formula & symmetry & system & functional & remark & log10 of the fluorine solubility (atoms per host atom) at 100 °C & log10 of the fluorine solubility (atoms per host atom) at 400 °C & log10 of the fluorine solubility (atoms per host atom) at 800 °C \\
\hline
Cu & #225 & interstitial fluorine atom, under 1 bar each of HF and H2, if no compound forms & PBEsol on rescaled r²SCAN geometries & not checked against measurements & -50.1 & -29.7 & -20.1 \\
Ru & P63/mmc & F trapped at a vacancy, vacancies in equilibrium, under 1 bar of F2, if no compound forms & PBEsol on rescaled r²SCAN geometries & not checked against measurements & -32.4 & -19.6 & -13.6 \\
Ni3Si & #221 & interstitial fluorine atom, under 1 bar each of HF and H2, if no compound forms & RPBE on rescaled r²SCAN geometries & not checked against measurements & -66.2 & -38.8 & -26.0 \\
W & #229 & F–vacancy complex, vacancies in equilibrium, under 1 bar each of HF and H2, if no compound forms & RPBE on rescaled r²SCAN geometries & not checked against measurements & -72.4 & -41.6 & -27.2 \\
Ti & P63/mmc & F trapped at a vacancy, vacancies in equilibrium, under 1 bar of F2, if no compound forms & r²SCAN & not checked against measurements; beyond the dilute limit, so only a formal value & 27.0 & 13.4 & 7.2 \\
TiSi2 & Cmcm & interstitial F, under 1 bar of F2, if no compound forms & r²SCAN & not checked against measurements & -9.6 & -7.2 & -6.0 \\
Al & #225 & F–vacancy complex, vacancies in equilibrium, under 1 bar of F2, if no compound forms & PBEsol on rescaled r²SCAN geometries & not checked against measurements; beyond the dilute limit, so only a formal value & 28.1 & 14.2 & 7.8 \\
Pt & Fm-3m & F trapped at a vacancy, vacancies in equilibrium, under 1 bar of F2, if no compound forms & r²SCAN & not checked against measurements; run without spin, though r2SCAN would give the crystal moments & -7.0 & -5.3 & -4.4 \\
TiAl & #123 & interstitial fluorine atom, under 1 bar of F2, if no compound forms & r²SCAN+rVV10 on rescaled r²SCAN geometries & not checked against measurements; run without spin, though r2SCAN would give the crystal moments; beyond the dilute limit, so only a formal value & 24.3 & 11.5 & 5.7 \\
AuAl2 & #225 & interstitial fluorine atom, under 1 bar each of HF and H2, if no compound forms & r²SCAN & not checked against measurements & -14.2 & -9.4 & -7.0 \\
Ti2N & #136 & interstitial fluorine atom, under 1 bar of F2, if no compound forms & RPBE on rescaled r²SCAN geometries & not checked against measurements; beyond the dilute limit, so only a formal value & 23.1 & 11.0 & 5.4 \\
Ta & #229 & interstitial fluorine atom, under 1 bar each of HF and H2, if no compound forms & RPBE on rescaled r²SCAN geometries & not checked against measurements & -26.2 & -16.2 & -11.5 \\